First-principles data

Calculations on tetragonal (P4mm) PbTiO3(001) sandwiched between short-circuited Cu(001) electrodes (TiO2-terminated film, 17 cation planes, fcc Cu electrodes clamped to the film lattice, abrupt monodomain model, at the interface opposite the one P points away from) with r2SCAN+rVV10 (remark: not checked against measurements; the electrode is strained by up to 8.7%) yield an interplanar distance from the film's interfacial cation layer to the nearest electrode plane of 1.99 Å, a vertical buckling in the electrode's terminating layer at the interface of 0.00 Å, a net Bader charge on the half of the electrode adjacent to the interface of 0.84 e/nm², an average Bader charge per O atom in the film's outermost O layer of -1.24 e and a maximum protrusion of film oxygen beyond the film's outermost cations of -0.04 Å.
With rev-vdW-DF2, we obtain for the reaction Ir(Me-amd)(CO)2* → Ir(Me-amd)(CO)* + CO* on Ir(111) precovered with 5.0 C2H5 per nm² (1.61 nm² cell, Me-amd: N,N'-dimethylacetamidinate) an Ir-C separation at the saddle point for the dissociating bond of 2.25 Å, a modulus of the imaginary harmonic frequency of the transition structure on a rigid slab of 248 cm-1, a net atomic Bader charges summed over the adsorbate in the transition state of -0.31 e and a change in forward activation energy on including zero-point energy of -0.05 eV.
With RPBE on r2SCAN geometries, we obtain for Sb solute in Ta2N (tantalum heminitride) in P-31m (element-rich limits at μ_i = μ_i(pure element) or where a vacancy formation energy reaches zero, other compounds neglected) (remark: the same calculation in r2SCAN missed its lab check; this route is in doubt) an equilibrium activation energy Q for diffusion via Ta vacancies in the Ta-rich limit, measured from its lowest-energy site of 4.96 eV and an activation energy for Ta-vacancy-mediated diffusion at equilibrium under N-rich conditions, referenced to the most stable site of 3.79 eV.
Calculations on the reaction Ta(CH3O)4(NH2)* → Ta(CH3O)4* + NH2* on N-terminated ε-TaN(10-11) with r2SCAN+rVV10//rev-vdW-DF2 (remark: this method puts whole depositions too far uphill; a bond is so stretched that an adsorbate may be little more than its pieces) yield a reaction energy relative to isolated adsorbed species, without coadsorbate interactions of -1.38 eV.
With GGA-PBEsol, we obtain for the band of the antisymmetric N-C stretch of CH3 bonded to N (the higher in wavenumber of 2 such; 2 modes per cell) at the reacting site after the step O-H* + HfCp(NMe2)3 → O-Hf(NMe2)3* + CpH on α-cristobalite SiO2(101) with 4.9 single silanols per nm² (1.6 nm² cell) (remark: such values missed their lab check in r2SCAN+rVV10; the product may have lower forms) an intensity-weighted harmonic frequency ΣI_iω_i/ΣI_i of 1174 cm-1.
With rev-vdW-DF2//r2SCAN+rVV10, we obtain for rearranged bare monoclinic ZrO2(001) after adsorption of 0.9 HF/nm² (periodic surface cell, 1.07 nm² in area) a shift of the vacuum level from the unmodified surface, relative to the potential deep in the slab of -0.39 eV.
Calculations on the equilibrium [TeO(C2O4)(OH)3]⁻ + C2H2O4 ⇌ [TeO(C2HO4)2(OH)3]⁻ in aqueous solution (ligand, in any protonation state: oxalate) with PBE0-D3(BJ)/SMD//B3LYP-D4 with no outer waters (remark: not checked against measurements, and ωB97M-V/SMD's mean absolute error on binding constants is 9.3 log units) yield a log K_eq at 25 °C of -7.8.
Calculations on an O vacancy near the interface of amorphous Y2O3 on amorphous SiO2 (1.3 Å into the amorphous Y2O3 from interface 1, total charge 0, reaction: among the atoms of the O vacancy + H2, a step that breaks Y-O, Y-H, Y-O and Y-H and forms Y-H, Y-O, Y-H and Y-H) with HISS (remark: one path at one site in one model; an end point may not be fully relaxed; the path dips below its end; not checked against measurements) yield a final-state energy relative to the isolated neutral site and gas-phase H2 of -1.96 eV.
Calculations on the gas-phase reaction WF6 + Si(OOH)(OSiH3)3 → W(OOSi(OSiH3)3)F5 + HF (second reactant: a molecular model of a hydroperoxide; surface modeled: silica) with ωB97X-D3(BJ) (remark: the new group bends back onto the metal, which a surface may not allow) yield a Δ_rS(298 K, 1 bar) of -38.9 J/(mol K) and a ZPE contribution to the enthalpy of reaction of -6.5 kJ mol⁻¹.
With HSE06 on r2SCAN geometries, we obtain for an In atom (neighbours O at 2.03, 2.08, 2.09 and 2.13 Å; nearest metal Zn at 3.26 Å; 5.42 Å from the defect) at an O vacancy holding one H (charge 0; as H on metal; the missing O was bonded to 2 In, 1 Ga and 1 Zn; nearest metals In at 1.9 Å, In at 2.5 Å, Zn at 2.6 Å, Ga at 2.9 Å and Zn at 3.4 Å) in low-density a-InGaZnO4 model with ρ = 4.75 g·cm⁻³ (remark: not checked against measurements; a learned potential made the glass; it may ionize in a larger cell; this method's Ga and In couplings were 30 to 70% too small in two measured radicals; the isotropic part lacks core polarization; this form is never the stable one in HSE06) an A_iso(¹¹⁵In) of 125 MHz, a ¹¹⁵In hyperfine coupling tensor principal component (smallest in magnitude) of 124 MHz, a principal hyperfine parameter A_ii of ¹¹⁵In (second largest in magnitude) of 125 MHz and a ¹¹⁵In HFCC (largest-magnitude principal component) of 126 MHz.
With r2SCAN + harmonic transition-state theory, we obtain for a germanium dangling bond with two Si back-bonds and one Ge back-bond near the SiO2/Si0.5Ge0.5(001) interface, Si0.5Ge0.5 relaxed (0.5 Å into the Si0.5Ge0.5 from interface 2, total charge 0, reaction: Ge-H + H′2 → Ge-H′ + HH′) (remark: one path at one site in one model; only H's modes are counted; no tunnelling; the same calculation in HSE06 missed its lab check) a forward-rate isotope ratio, H over D, at T = 125 °C of 2.5, a forward-rate isotope ratio, H over D, at T = 400 °C of 2.2, a k_r,H/k_r,D at 125 °C of 2.5 and a k_r,H/k_r,D at 400 °C of 2.2.
Calculations on acac loss from adsorbed Ru(acac)2(CO)2, giving Ru(acac)(CO)2* and acac*, over Ru(10-15) at a precoverage of 5.9 CO per nm² (1.69 nm² cell, acac: acetylacetonate) with RPBE//rev-vdW-DF2 (remark: any barrier to entering the layer is left out; DFT didn't follow the whole path) yield an apparent activation barrier, referenced to the gas-phase reactant of 2.56 eV.